{"formula": "gaseous Fe(CO)4⁺", "case": "doublet, cation of: tetracarbonyliron", "xc": "B2GP-PLYP-D3(BJ)//ωB97X-D3(BJ)", "remark": "a ground state's spin is unsure", "quartet–doublet electronic energy gap (EQ − ED) [eV]": 0.30}
{"formula": "gaseous ZrClI⁻", "case": "doublet, anion of: chloroiodozirconium", "xc": "PBE0-D3(BJ)//ωB97X-D3(BJ)", "remark": "a ground state's spin is unsure", "quartet–doublet electronic energy gap (EQ − ED) [eV]": -0.09}
{"formula": "gaseous IrF(NH2)", "case": "name: amidofluoroiridium", "xc": "PBE0-D3(BJ)//ωB97X-D3(BJ)", "remark": "a ground state's spin is unsure", "quartet–doublet electronic energy gap (EQ − ED) [eV]": 0.12}
{"formula": "gaseous Ru(Me-amd)(CO)", "case": "name: carbonyl(N,N'-dimethylacetamidinato)ruthenium", "xc": "B2GP-PLYP-D3(BJ)//ωB97X-D3(BJ)", "quartet–doublet electronic energy gap (EQ − ED) [eV]": 0.44}
{"formula": "gaseous MoOClI⁻", "case": "doublet, anion of: chloroiodooxomolybdenum", "xc": "ωB97M-V//ωB97X-D3(BJ)", "quartet–doublet electronic energy gap (EQ − ED) [eV]": 0.27}
{"formula": "gaseous W(C6H6)⁻", "case": "doublet, anion of: (benzene)tungsten", "xc": "B2GP-PLYP-D3(BJ)//ωB97X-D3(BJ)", "remark": "a ground state's spin is unsure", "quartet–doublet electronic energy gap (EQ − ED) [eV]": 0.35}
{"formula": "gaseous W(CO)2(NH3)⁻", "case": "doublet, anion of: amminedicarbonyltungsten", "xc": "B2GP-PLYP-D3(BJ)//ωB97X-D3(BJ)", "quartet–doublet electronic energy gap (EQ − ED) [eV]": 0.37}
{"formula": "gaseous WSCl2⁻", "case": "doublet, anion of: dichlorosulfidotungsten", "xc": "ωB97M-V//ωB97X-D3(BJ)", "remark": "a ground state's spin is unsure", "quartet–doublet electronic energy gap (EQ − ED) [eV]": 0.01}
{"formula": "gaseous ZrF", "case": "name: zirconium monofluoride", "xc": "B2GP-PLYP-D3(BJ)//ωB97X-D3(BJ)", "remark": "a ground state's spin is unsure; spin-contaminated", "quartet–doublet electronic energy gap (EQ − ED) [eV]": 0.20}
{"formula": "gaseous Mo(CO)2⁻", "case": "doublet, anion of: dicarbonylmolybdenum", "xc": "r2SCAN-D4//ωB97X-D3(BJ)", "quartet–doublet electronic energy gap (EQ − ED) [eV]": 0.27}
{"formula": "gaseous B(PH3)", "case": "name: (phosphine)boron", "xc": "B2GP-PLYP-D3(BJ)//ωB97X-D3(BJ)", "remark": "a ground state's spin is unsure", "quartet–doublet electronic energy gap (EQ − ED) [eV]": 0.32}
{"formula": "gaseous Mo(NtBu)Cl2⁻", "case": "doublet, anion of: (tert-butylimido)dichloromolybdenum", "xc": "ωB97M-V//ωB97X-D3(BJ)", "remark": "a ground state's spin is unsure", "quartet–doublet electronic energy gap (EQ − ED) [eV]": 0.07}
{"formula": "gaseous RhH⁻", "case": "doublet, anion of: rhodium monohydride", "xc": "PBE0-D3(BJ)//ωB97X-D3(BJ)", "quartet–doublet electronic energy gap (EQ − ED) [eV]": 0.53}
{"formula": "gaseous Ti(OtBu)2⁻", "case": "doublet, anion of: bis(tert-butoxo)titanium", "xc": "B2GP-PLYP-D3(BJ)//ωB97X-D3(BJ)", "remark": "spin-contaminated", "quartet–doublet electronic energy gap (EQ − ED) [eV]": 0.66}
{"formula": "gaseous IrHF", "case": "name: fluorohydridoiridium", "xc": "B2GP-PLYP-D3(BJ)//ωB97X-D3(BJ)", "remark": "a ground state's spin is unsure", "quartet–doublet electronic energy gap (EQ − ED) [eV]": 0.18}
{"formula": "gaseous W(CO)3(N2)⁺", "case": "doublet, cation of: tricarbonyl(dinitrogen)tungsten", "xc": "B2GP-PLYP-D3(BJ)//ωB97X-D3(BJ)", "quartet–doublet electronic energy gap (EQ − ED) [eV]": 0.47}